Simulation summary

orthorhombic Ge<sub>5</sub>Si<sub>2</sub>C (No. 35) (4 GPa) was studied in PBEsol (remark: without LO-TO splitting), where its highest zone-center phonon equals 621 cm-1.

Within EAM (force field), D03-ordered AlFe<sub>3</sub> (remark: without LO-TO splitting) is found to have a highest zone-center phonon of 324 cm-1.

SrCaYAgSe4 (P2/m) (+1.6% biaxial strain in the (001) plane) was studied in PBEsol (remark: without LO-TO splitting), where its highest zone-center phonon equals 222 cm-1.

Within r2SCAN, monoclinic Ga<sub>2</sub>Cu<sub>4</sub>Pt<sub>5</sub>Ni (No. 12) (4 GPa) (remark: without LO-TO splitting) is found to have a highest zone-center phonon of 248 cm-1.